First-principles data

According to DD-RSH-CAM, substitutional Er on the Mo site in 2H-molybdenum(IV) telluride (remark: this charge state isn't settled) has a nearest-neighbour Er–Te distance, charge state 0 of 2.91 angstrom, an Er displacement from the ideal lattice site, charge state 0 of 0.01 angstrom, a nearest-neighbour Er–Te distance, charge state -1 of 2.91 angstrom, an Er displacement from the ideal lattice site, charge state -1 of 0.05 angstrom, a nearest-neighbour Er–Te distance, charge state -2 of 2.91 angstrom and an Er displacement from the ideal lattice site, charge state -2 of 0.04 angstrom.